First-principles data

Within HSE06, tetragonal SnInAu₂Cd₂ (space group No. 115) is found to have a density of states within about 0.4 eV of the Fermi energy of 0.295 states/eV per atom.
Within r2SCAN+D3(BJ), a Cu substitutional on Zn in rhombohedral Al₂ZnAu₄La (space group No. 166) (1 out of 4) is found to have a density of states within about 0.4 eV of the Fermi energy of 0.367 states/eV per atom.